At the LC-ωPBE-D3(BJ)/SMD//B3LYP-D4 level, Ge–Si bond cleavage in GeH$_2$(SiH$_3$)-SiH$_3$ (a cluster model of SiGe) by F⁻ in aqueous solution (2 additional explicit water molecules, 1 M etchant, direct pathway without adduct formation) (remark: this method missed its lab check; ωB97M-V's barriers for Ge and SiGe are far above those from measured etch rates) shows a maximum Gibbs energy rise from the reactants or any minimum to a later transition state at 25 °C of 172.4 kJ mol⁻¹ and a log10 of the Eyring rate constant per bond (s⁻¹) at 25 °C and 1 M etchant of -17.4.
According to r2SCAN-D4/SMD//B3LYP-D4, Si–Ge bond cleavage in SiH$_2$(GeH$_3$)-GeH$_3$ (a cluster model of SiGe) by F⁻ in aqueous solution (with 2 extra explicit water molecules and 1 M etchant, via an associative route other than the lowest route identified) (remark: this method missed its lab check; rough, as a constrained structure stands in for a saddle; ωB97M-V's barriers for Ge and SiGe are far above those from measured etch rates) has a maximum Gibbs energy rise from the reactants or any minimum to a later transition state at 25 °C of 59.4 kJ mol⁻¹.
At the r2SCAN-D4/SMD//B3LYP-D4 level, Ge–O bond cleavage in the germanium silicate cluster model GeF$_3$–OSi(OH)$_3$ by HF with H$_3$O⁺ in aqueous solution (microsolvated by 3 additional H2O, c(preassociated etchant) = 1 mol/L, competing associative path, not the lowest path found) (remark: this method missed its lab check; rough, as a constrained structure stands in for a saddle) shows a maximum Gibbs energy rise from the reactants or any minimum to a later transition state at 25 °C of 37.8 kJ mol⁻¹.
According to ωB97M-V/C-PCM//B3LYP-D4, the breaking of the Si-O bond in a cluster model of SiO$_2$, Si(OH)$_2$F-OSiH$_3$, on reaction with HF$_2$⁻ in the aqueous phase (cluster-continuum, 1 added explicit waters, etchant at 1 M, addition–elimination via an adduct) (remark: this method missed its lab check; with so few waters the barrier may be far off) has a maximum Gibbs energy rise from the reactants or any minimum to a later transition state at 25 °C of 35.0 kJ mol⁻¹ and a log10 of the Eyring rate constant per bond (s⁻¹) at 25 °C and 1 M etchant of 6.7.
At the r2SCAN-D4/SMD//B3LYP-D4 level, the aqueous cleavage of the Si-H bond of Si-H on the dimer of a nine-atom cage cut from Si(100) and capped with H (a cluster model of silicon) by NH2O⁻ (with 3 extra explicit water molecules and 1 M etchant, via an associative route other than the lowest route identified) (remark: this method missed its lab check) shows a maximum Gibbs energy rise from the reactants or any minimum to a later transition state at 25 °C of 61.0 kJ mol⁻¹.
At the r2SCAN-D4/SMD//B3LYP-D4 level, H$_3$O⁺-assisted cleavage of the Ge–Si bond by HF in water for the GeH$_3$-SiH$_3$ cluster model of SiGe (3 further explicit waters, etchant at 1 mol/L, its parts already together, an alternative to the lowest path found, dissociative path) (remark: this method missed its lab check; rough, as a constrained structure stands in for a saddle; ωB97M-V's barriers for Ge and SiGe are far above those from measured etch rates) shows a maximum Gibbs energy rise from the reactants or any minimum to a later transition state at 25 °C of 184.1 kJ mol⁻¹.
According to ωB97M-V/C-PCM//B3LYP-D4, the wet-etch step in which H$_2$SO$_4$ in water breaks the Zr-O bond of the ZrO$_2$ cluster model Zr(OH)$_3$-OZr(OH)$_3$ (3 additional explicit water molecules, 1 M preassociated etchant, incoming ligand binds to the metal first) (remark: this method missed its lab check; the metal has fewer neighbors than in many solids, so may react far more easily than its film; the metal may hold too few waters; ωB97M-V's barriers on metals are below measured ones; forms with a further bridge, which can be much lower, were left out) has a maximum Gibbs energy rise from the reactants or any minimum to a later transition state at 25 °C of 68.4 kJ mol⁻¹ and a log10 of the reaction rate per bond in 1/s from the Eyring equation at 25 °C with the preassociated etchant complex at 1 M of 0.8.
At the r2SCAN-D4/SMD//B3LYP-D4 level, the aqueous cleavage of the Si-N bond of Si(NH2)3-NH2 (a cluster model of silicon nitride) by OH⁻ (6 further explicit waters, etchant at 1 mol/L, associative path) (remark: this method missed its lab check; ωB97M-V's Si-N barriers are far below those from measured etch rates) shows a maximum Gibbs energy rise from the reactants or any minimum to a later transition state at 25 °C of 49.8 kJ mol⁻¹ and a log10 of the Eyring rate constant per bond (s⁻¹) at 25 °C and 1 M etchant of 4.1.
At the PBE0-D3(BJ)/SMD//B3LYP-D4 level, the aqueous cleavage of the In-As bond of In(OH)2(H2O)-AsH2 (a cluster model of InAs) by HF (2 further explicit waters, etchant at 1 mol/L, an alternative to the lowest path found, a path on which the metal first binds the new group) (remark: this method missed its lab check; rough, as a constrained structure stands in for a saddle; the metal has fewer neighbors than in many solids, so may react far more easily than its film; the metal may hold too few waters; ωB97M-V's barriers on metals are below measured ones) shows a maximum Gibbs energy rise from the reactants or any minimum to a later transition state at 25 °C of 102.8 kJ mol⁻¹.
According to PBE0-D3(BJ)/SMD//B3LYP-D4, the splitting of Hf(OH)$_2$F-OHf(OH)$_3$ (HfO$_2$ model cluster) at the Hf–O bond by H$_2$O$_2$ (its O–O bond remaining unbroken) under aqueous conditions (3 additional explicit water molecules, 1 M etchant, pathway in which the metal first binds the incoming group) (remark: this method missed its lab check; the metal has fewer neighbors than in many solids, so may react far more easily than its film; the metal may hold too few waters; ωB97M-V's barriers on metals are below measured ones; forms with a further bridge, which can be much lower, were left out) has a maximum Gibbs energy rise from the reactants or any minimum to a later transition state at 25 °C of 56.6 kJ mol⁻¹ and a log10 of the Eyring rate constant per bond (s⁻¹) at 25 °C and 1 M etchant of 2.9.
According to ωB97M-V/C-PCM//B3LYP-D4, the aqueous cleavage of the Si-N bond of SiF3-NHSiH3 (a cluster model of silicon nitride) by OH⁻ (6 further explicit waters, etchant at 1 mol/L, associative path) (remark: this method missed its lab check; ωB97M-V's Si-N barriers are far below those from measured etch rates) has a maximum Gibbs energy rise from the reactants or any minimum to a later transition state at 25 °C of 62.4 kJ mol⁻¹ and a log10 of the Eyring rate constant per bond (s⁻¹) at 25 °C and 1 M etchant of 1.9.
At the r2SCAN-D4/SMD//B3LYP-D4 level, the water-driven breaking of the Si–O bond in Si(OH)$_3$–OPO(OH)$_2$ (model cluster for PSG) in aqueous solution, promoted by NH$_3$ (with 3 extra explicit water molecules and 1 M etchant, via an associative route other than the lowest route identified) (remark: this method missed its lab check) shows a maximum Gibbs energy rise from the reactants or any minimum to a later transition state at 25 °C of 51.2 kJ mol⁻¹.